{"formula": "α-cristobalite SiO2(101) with 2.4 OSiMe3 and 2.4 OH per nm²", "case": "Hf atom (in a molecule with no bond to the surface; bonded to 4 N) of intact adsorbed Hf(NEtMe)4, coverage 0.61 per nm²", "xc": "r²SCAN ΔSCF on r²SCAN+rVV10 geometries", "remark": "its lab check passed, but had no case like this; one of several forms of this termination; its calibration, in a metal, may not carry over; less sure for a transition metal in a compound", "core-level Hf 4f7/2 binding energy (from the vacuum level of the adsorbate-free surface, calibrated to one measured line) [eV]": 19.54}
{"formula": "the reaction SiHI* → SiI* + H* on Si/Ti-terminated Ti5Si3(0001)", "xc": "r²SCAN+rVV10//rev-vdW-DF2", "remark": "not checked against measurements; run without spin, with rev-vdW-DF2's change with spin added; the program warned about an electronic state", "reaction energy (each species adsorbed separately) [eV]": -0.60}
{"formula": "Ru(cymene)(tmm) adsorbed on Ru(0001) precovered with 7.5 NH per nm²", "case": "1.59 nm² cell, cymene: p-cymene, tmm: trimethylenemethane", "xc": "RPBE//rev-vdW-DF2", "remark": "the same calculation in rev-vdW-DF2 missed its lab check on clean surfaces; the layer has a lower arrangement that the search missed; it binds differently on the clean surface", "change in adsorption energy from the clean surface (positive if weaker) [eV]": -0.60}
{"formula": "rock salt magnesium oxide", "case": "substitutional Ni impurity at the Mg site, in its lowest form at each charge", "xc": "HSE", "remark": "not checked against measurements", "transition level above valence band (+1/0) [eV]": 1.01, "pressure coefficient of the transition level's height above the valence band (+1/0) [meV/GPa]": 9, "pressure coefficient of the transition level's depth below the conduction band (+1/0) [meV/GPa]": 56}
{"formula": "amorphous HfO2 surface at a coverage of 6.7 OH per nm²", "case": "surface Hf atom (bonded to 6 O, and to O of the adsorbate; 3.1 Å below the adsorbate-free surface's top heavy atom) beside reacted BuPO3H2 (split into C4H10O3P (on Hf) and H (on O)), coverage 0.42 per nm²", "xc": "r²SCAN on r²SCAN+rVV10 geometries", "remark": "one small patch, and a learned potential made the glass; other products may be lower", "Bader charge of Hf (ground state) [e]": 2.70, "Bader charge of Hf (with the core hole, counting its charge) [e]": 2.85}
{"formula": "the gas-phase dissociative electron attachment e⁻ + AsH(NEtMe)2 → As(NEtMe)2⁻ + H", "xc": "PBE0-D3(BJ)//ωB97X-D3(BJ)", "remark": "not checked against measurements", "thermochemical threshold energy at 0 K [eV]": 1.98}
{"formula": "regular silicon-silicon bond near the interface of SiO2 with (001) silicon (structural model 3)", "case": "1.6 Å into the Si from interface 1, total charge 0, reaction: Si-Si + NH3 → Si-NH2 + H-Si", "xc": "r²SCAN+rVV10", "remark": "one path at one site in one model; more than one step, with one saddle converged; not checked against measurements", "forward barrier [eV]": 2.75, "reverse barrier [eV]": 1.68}
{"formula": "YAl3N4", "sg": "#8", "case": "substitutional Nb impurity at the Al site, an ordered alloy, on the 2a site with 4 N neighbours at a mean 1.95 Å", "xc": "G0W0@r²SCAN + r²SCAN relaxation energies", "remark": "less sure for a partly filled d or f shell; the host's gap may be too narrow; not converged with the cell's size; not checked against measurements", "transition level above valence band (+2/+1) [eV]": 2.54}
{"formula": "amorphous In-Ga-Zn oxide (In:Ga:Zn = 3:1:1)", "case": "O atom (bonded to 3 In; 3.83 Å from the defect) at an O vacancy (charge 0; the missing O was bonded to 4 In; nearest metals In at 1.8 Å, In at 1.9 Å, In at 2.3 Å, In at 2.8 Å and Zn at 3.8 Å)", "xc": "LAK on r²SCAN geometries", "remark": "such values missed their lab check; a learned potential made the glass; the structure isn't a minimum in HSE06; includes a lasting rearrangement of the glass", "quadrupole coupling C_Q of ¹⁷O [MHz]": 4.81}
{"formula": "a 4-layer stack of WSi2N4 in AbBcBbA BcCaCcB CaAbAaC BcCaCcB stacking", "case": "sites lettered from the bottom, anions in capitals", "xc": "r²SCAN+rVV10", "remark": "not checked against measurements", "mean electrostatic potential at layer 2's atoms minus layer 1's (from the bottom) [mV]": 135.1, "electron transfer upward from layer 1 to layer 2 [×10¹² cm⁻²]": -2.67, "mean electrostatic potential at layer 3's atoms minus layer 2's (from the bottom) [mV]": 130.9, "electron transfer upward from layer 2 to layer 3 [×10¹² cm⁻²]": -2.70, "mean electrostatic potential at layer 4's atoms minus layer 3's (from the bottom) [mV]": -131.7, "electron transfer upward from layer 3 to layer 4 [×10¹² cm⁻²]": 2.68}
{"formula": "InGaZnO4 with an amorphous structure", "case": "In atom (bonded to 6 O; 3.75 Å from the defect) at an O vacancy with one H 3.5 Å away (charge -1; as H on metal; the missing O was bonded to 3 In and 1 Ga; the metals nearest to the vacant site are In at 1.6 Å, In at 1.8 Å, In at 2.2 Å, Zn at 3.5 Å and Ga at 3.6 Å)", "xc": "HSE06 on r²SCAN geometries", "remark": "such values missed their lab check, which had only other elements; a learned potential made the glass; metals trap two of the electrons, and in HSE06 such forms are almost never as stable as charge +1; the sign means little, as η is near 1", "quadrupole coupling C_Q of ¹¹⁵In [MHz]": 95}
{"formula": "O3 on copper (100) covered by half a monolayer of Cl in fourfold hollow sites (c(2×2) overlayer)", "case": "coverage 0.99 per nm², intact", "xc": "vdW-DF2", "remark": "at best metastable, as a reacted form is lower in r2SCAN+rVV10; a bond of the surface opens", "shortest bond from adsorbate O to surface Cu [Å]": 2.01}
{"formula": "substrate-free (100) film of beta-Ga2O3 (C2/m) made up of 6 cationic layers", "case": "indexed on a 12.2 × 3.0 × 5.8 Å cell, 2×1 cell, bare, doped with 2 N for O and 1 O vacancy per 35 Å² cell, dopants in the outermost cation layer", "xc": "r²SCAN on r²SCAN+rVV10 geometries", "remark": "not checked against measurements", "solution energy (taking up NH3 and giving off H2O) [eV per N]": 2.304, "change on doping in the vacuum-level step (face near the dopants minus far face) [eV]": 0.77}
{"formula": "Si_2O≡Si dangling bond near the Si(001)/HfO2 interface", "case": "0.4 Å into the Si from interface 1, the upper (001) face of Si against HfO2, total charge 0, reaction: Si-H → H in one of that atom's back bonds", "xc": "RPBE + transition-state theory with a kT/h prefactor", "remark": "one path at one site in one model; the same calculation in HSE06 missed its lab check", "log10 of the zero-point-corrected forward rate per second (at 125 °C)": -7.9, "log10 of the zero-point-corrected forward rate per second (at 400 °C)": 0.8}
{"formula": "(2×1) Ge(001) with H termination everywhere else", "case": "band of the symmetric Ge-H stretch of GeH3 bonded to Ge (2 modes per cell) at the reacting site after the step Ge2H6(g) → GeH3* + GeH3* (at the two atoms of one dimer (bare Ge and bare Ge)), 2.6 nm² cell", "xc": "rev-vdW-DF2", "remark": "the product may have lower forms", "mean length of the stretching bonds [Å]": 1.542}
{"formula": "aqueous-phase OH⁻ attack cleaving the Sn–N linkage of the SnF3-NHSn(OH)3 cluster representing an oxidized tin nitride surface", "case": "3 further explicit waters, etchant at 1 mol/L, hydrolysis", "xc": "LC-ωPBE-D3(BJ)/SMD//B3LYP-D4", "remark": "this method missed its lab check; the change with temperature is unreliable; rough, as its top isn't a saddle; the metal has fewer neighbors than in many solids, so may react far more easily than its film; the metal may hold too few waters; ωB97M-V's barriers on metals are below measured ones; forms with a further bridge, which can be much lower, were left out", "log10 of the Eyring rate per bond in s⁻¹ (80 °C, 1 mol/L of etchant)": -1.4}
{"formula": "gaseous Al3(CH2SiMe3)6H3 (CH2SiMe3 has SMILES C[Si](C)(C)[CH2-])", "case": "from the crystal with space group P21/c, 4 formula units per primitive cell, an ordered model of a disordered crystal", "xc": "rev-vdW-DF2", "dipole moment [D]": 0.17, "mean Al-C bond length [Å]": 1.961}
{"formula": "α-Al2O3(0001) hydroxylated to 15.3 bridging OH/nm²", "case": "reaction O-H* + O-W(NtBu)2(NMe2)* → (O)2W(NtBu)2* + HNMe2 (later ligand exchange; following O-H* + W(NtBu)2(NMe2)2 → O-W(NtBu)2(NMe2)* + HNMe2; the grafted W is bonded to one O and two OH of the surface), 1.37 nm² cell", "xc": "HSE06-D3(BJ)//r²SCAN+rVV10", "remark": "other bonds change too", "calculated gap of the thin slab with its surface states (after the step, with any gaseous product gone) [eV]": 3.54, "highest occupied level of the slab (after the step, with any gaseous product gone, relative to vacuum) [eV]": -5.20, "lowest unoccupied level of the slab (after the step, with any gaseous product gone, relative to vacuum) [eV]": -1.66}
{"formula": "Re interstitial in a-TiSi", "case": "relaxed from the largest voids, mean over sites", "xc": "r²SCAN", "remark": "a learned potential made the glass", "Bader charge of Re (at the easiest hop's saddle) [e]": -1.23, "Bader volume of Re (at the easiest hop's saddle) [Å³]": 21.7, "magnetic moment of Re (at the easiest hop's saddle) [μB]": 0, "distance from Re to its nearest atom (at the easiest hop's saddle) [Å]": 2.38}
{"formula": "a shorted capacitor of polar (Pca21) Hf0.5Zr0.5O2 (111) between Ru(0001) electrodes", "case": "6 cation planes thick, ordered alloy, hcp Ru strained to fit the film, abrupt single-domain model, polarization counted from cubic fluorite, with W in place of the metal of the electrode's first plane at its top interface, polarized toward the top interface, at the interface that the polarization points toward", "xc": "r²SCAN+rVV10", "remark": "not checked against measurements; the film became distorted at an interface", "distance from the film's outermost cations to the electrode's first plane [Å]": 2.68, "buckling of the electrode's first plane [Å]": 0.37, "Bader charge of the nearer half of the electrode [e/nm²]": 1.11, "mean Bader charge of the film's outermost O [e]": -1.31, "greatest height of the film's O beyond its outermost cations [Å]": 1.21}
{"formula": "cubic indium oxide", "case": "defect pair of a substitutional Zn impurity at the In site and a substitutional N impurity at the O site, charge +3, spin 1/2, on the In site with 6 O at a mean 2.19 Å, about C1 symmetry, nucleus: In with 6 O at 2.11 to 2.29 Å, 3.1 Å from the atom with the most spin", "xc": "PBEsol on HSE06 geometries", "quadrupole coupling eQVzz/h of ¹¹⁵In [MHz]": 197, "net spin on the atom (in its Voronoi cell) [electrons]": 0.010}
{"formula": "Co(CO)3(NO)* → Co(CO)2(NO)* + CO* on the Co/Si-terminated CoSi(100) surface with 20.5 preadsorbed Co atoms/nm²", "case": "1.17 nm² cell", "xc": "harmonic transition-state theory on rev-vdW-DF2", "remark": "this method missed its lab check on clean surfaces' barriers; an adsorbed state may be short-lived; it may split as it lands; may be too fast, as any rise to the separated fragments isn't counted", "log10 of the forward rate constant in s⁻¹ (200 °C)": 12.4, "log10 of the forward rate constant in s⁻¹ (300 °C)": 12.5, "log10 of the forward rate constant in s⁻¹ (400 °C)": 12.6}
{"formula": "clean (010) face of orthorhombic NiSi (Pnma, shortest axis b)", "case": "W atom (bonded to 4 N, and to Ni of the surface) of intact adsorbed W(NtBu)2(NMe2)2, coverage 0.44 per nm²", "xc": "PBEsol ΔSCF on r²SCAN+rVV10 geometries", "remark": "not checked against measurements; the thin slab distorts; the surface is metastable, as it has a lower form; partly dissociated, with a bond stretched by over 18%; less sure for a transition metal in a compound", "core-level W 4f7/2 binding-energy shift (relative to W bonded to 4 N in gaseous W(NtBu)2(NMe2)2, after adding the adsorbate-free surface's work function) [eV]": -0.74}
{"formula": "reaction AlI3* → AlI2* + I* on Al-terminated γ-TiAl(110) precovered with 8.8 Cl per nm²", "case": "1.37 nm² cell", "xc": "rev-vdW-DF2", "remark": "this method missed its lab check on clean surfaces' barriers; the layer has a lower arrangement that the search missed; the surface itself rearranges; the layer rearranges into a higher form than its reference, and a lower one may exist; the search may have missed a lower arrangement of the layer; may include a further rebuilding of the surface; the layer is metastable; the clean surface's value is doubtful; it binds differently on the clean surface", "energy of the transition state less that on the clean surface, both relative to the gas [eV]": 1.56}
{"formula": "ZrN", "sg": "Fm-3m", "case": "in compression along [110], other stresses relaxed", "xc": "r²SCAN", "remark": "past the first instability in r2SCAN", "volume change (at 22% compressive strain) [%]": -11.5, "volume change (at 24% compressive strain) [%]": -12.5, "volume change (at 26% compressive strain) [%]": -12.8, "volume change (at 28% compressive strain) [%]": -13.2, "volume change (at 28.5% compressive strain) [%]": -12.9, "volume change (at 29% compressive strain) [%]": -13.1}
{"formula": "amorphous-phase Si4O5N2", "case": "reaction Si-O + HBr → Si-Br + H-O of one molecule with one Si-O bond, at one 1.61 Å bond picked as typical, with the attacked Si bonded to 3 O and 1 N, and the leaving O to 2 Si at an angle of 149° to the bond", "xc": "transition-state theory on r²SCAN+rVV10", "remark": "not checked against measurements; a learned potential made the glass; the attacked bond doesn't fully break; no tunnelling or back reaction", "log10 of the prefactor in s⁻¹ (including the zero-point term, 900 °C)": 12.5}
{"formula": "amorphous In-Ga-Zn-O (In:Ga:Zn = 2:1:3)", "case": "O atom (bonded to 1 In, 1 Ga and 2 Zn; 2.70 Å from the defect) at an O vacancy holding one H (charge +1; as H on metal; the missing O was bonded to 3 In and 1 Zn; nearest metals In at 2.0 Å, Zn at 2.3 Å, In at 2.4 Å, In at 2.5 Å and Zn at 2.8 Å)", "xc": "HSE06 on r²SCAN geometries", "remark": "such values missed their lab check; a learned potential made the glass", "quadrupole coupling C_Q of ¹⁷O [MHz]": 2.01}
{"formula": "Si3≡C• center with its central C replaced by As near the polar-face 4H-SiC/SiO2 interface", "case": "0.9 Å into the 4H-SiC from interface 2, the C face, (000-1), of 4H-SiC against SiO2", "xc": "HSE", "remark": "one site in one model; this method missed its lab check", "transition level above valence band of 4H-SiC (+1/0) [eV]": 0.06}
{"formula": "wurtzite aluminum nitride", "case": "defect pair of a substitutional Zr impurity at the Al site and a substitutional S impurity at the N site, charge 0, spin 1, about C3v symmetry, nucleus: Al with 4 N at 1.83 to 1.91 Å, 3.2 Å from the atom with the most spin, mean of 6 alike", "xc": "HSE", "remark": "the isotropic part lacks core polarization", "principal ²⁷Al hyperfine value (smallest in size) [MHz]": 2.24, "principal ²⁷Al hyperfine value (middle in size) [MHz]": 3.45, "principal ²⁷Al hyperfine value (largest in size) [MHz]": 4.27}
{"formula": "divanadium nitride (V2N)", "sg": "#162", "case": "substitutional Au impurity at the vanadium site", "xc": "optB86b-vdW on r²SCAN geometries", "remark": "not checked against measurements", "solution energy (against bulk Au and bulk V) [eV]": 4.34}
{"formula": "unfunctionalized (10-10) face of ZnO in the wurtzite structure", "case": "N atom (in C6H18N3Zr; bonded to 2 C and Zr, and to Zn of the surface; one of 2 alike) of the adsorbed product of the step Zr(NMe2)4 → Zr(NMe2)3* + NMe2*, coverage 0.75 per nm²", "xc": "r²SCAN ΔSCF on r²SCAN+rVV10 geometries", "remark": "its lab check passed, but had no case like this; the product may have lower forms", "core-level N 1s binding energy (from the vacuum level of the adsorbate-free surface, calibrated to one measured line) [eV]": 403.73}
{"formula": "amorphous-phase TiSi2O6", "case": "one Cl2 molecule, at one cell's bottleneck, in a ring of 7 Si and 7 O atoms, centred 1.69 Å from the nearest atom of the undisturbed glass, closest contact Cl to O 2.75 Å", "xc": "r²SCAN+rVV10", "remark": "a learned potential made the glass; for the intact gas, which may also react with the glass", "length of the hop over the barrier [Å]": 5.2, "largest net move of an atom of the glass in the hop over the barrier [Å]": 1.2, "barrier of that single hop from its shallower side (at coarser settings) [eV]": 0.23, "barrier of that single hop from its deeper side (at coarser settings) [eV]": 1.83}